[DFT (PBE)] SiO₂ (silica) (space group Imma), +1.6% biaxial strain in the (100) plane, other dimensions held: CBM effective mass = 0.59 m₀ [measured: SiO2 (amorphous): electron mass 0.5 m_e (film, tunnelling effective mass, thermally grown thin oxide, Fowler-Nordheim tunnelling)]
[PBE+D3(BJ)] AuInI₄ (space group C2/m): lattice parameter a = 13.66 Å, b lattice parameter = 4.219 Å, unit-cell edge length c = 7.362 Å, theoretical density = 6.504 g/cm^3, mean nearest-neighbour distance = 2.942 Å, angle β between the conventional lattice vectors a and c = 99.62 deg
[HSE06@PBE] SnZnO₂ (space group P4mm), at 4 GPa: computed smallest valence-to-conduction band gap at the same k-point = 1.985 eV
[PW91] NiCuAl₂ (space group Imm2), -0.5% uniaxial strain along [001]: computed band gap Eg = 0.00 eV
[DFT-LDA] Cd3SeTe2 (space group P3m1): lattice parameter a = 4.429 Å, unit-cell edge length c = 10.82 Å, theoretical density = 6.063 g/cm^3, mean nearest-neighbour distance = 2.680 Å
[DFT (PBE)] vanadium dioxide(R), +2.4% biaxial strain in the (001) plane: lattice strain perpendicular to the (001) planes = -1.360 %
[PET-OMat-S (machine-learned potential)] Hf₂ZrWC₄ (space group C2/m): bulk elastic modulus = 254 GPa
[PBE+D3(BJ)] HfZrTa₂S₈ (space group P2/m): density of states N(E) averaged over approximately EF ± 0.4 eV = 0.325 states/eV per atom
[DFT (PBE)] CuZr (space group Cmcm), +1% uniaxial strain along [001]: density of states N(E) averaged over approximately EF ± 0.2 eV = 0.944 states/eV per atom, avg. Fermi velocity vF = 2.385 10⁵ m/s
[PBE+D3(BJ)] AlB5N6 (space group R32): volume = 9.5 A^3/atom
[DFT (PBE)] Ga₃AlN₂P₂ (space group P3m1), +2% biaxial strain in the (11-20) plane: density of states N(E) averaged over approximately EF ± 0.2 eV = 0.088 states/eV per atom
[r2SCAN meta-GGA] MgLu (space group Pm-3m), on the lattice of MgDy: density of states N(E) averaged over approximately EF ± 0.2 eV = 0.920 states/eV per atom, avg. Fermi velocity vF = 5.036 10⁵ m/s